r2SCAN meta-GGA gives CuIr2Sc4 in R-3m a resistivity times mean free path along worst axis of 14.6 ×10⁻¹⁶ Ω m².
r2SCAN meta-GGA predicts that Zn2Cu4La in I4/mmm has a quadrupole coupling size (Cu) of 14.7 MHz, a highest NQR line (Cu) of 7.72 MHz, a field gradient Vzz (Zn) of 0.81 ×10²¹ V/m², a field gradient's asymmetry (Zn) of 0.00, a quadrupole coupling size (Zn) of 2.40 MHz and a highest NQR line (Zn) of 0.720 MHz.
r2SCAN meta-GGA predicts that La12Cr5C15 in P-62m has a mean Bader charge (La) of 1.57 e, a mean Bader charge (Cr) of 0.65 e and a mean Bader charge (C) of -1.47 e.
r2SCAN meta-GGA predicts that MgHf2N3 in Pnma has a states at the Fermi level of 0.15 per eV per atom.
r2SCAN meta-GGA gives Pt6WMg in Fm-3m a mean Bader basin volume (Mg) of 4.9 Å³, a mean Bader basin volume (W) of 12.9 Å³ and a mean Bader basin volume (Pt) of 17.2 Å³.
r2SCAN+rVV10 gives HgCu2K2Cl6 in C2/m a quadrupole coupling size (Cu) of 58.8 MHz and a highest NQR line (Cu) of 29.4 MHz.
r2SCAN+rVV10 predicts that Cs5Sb8 in P21/c has a mean Bader charge (Cs) of 0.73 e and a mean Bader charge (Sb) of -0.45 e.
r2SCAN meta-GGA gives Ba3Au3Sn8 in C2/m a nearest neighbours (Au–Sn) of 2.71 Å, a nearest neighbours (Sn–Sn) of 2.92 Å and a nearest neighbours (Ba–Sn) of 3.50 Å.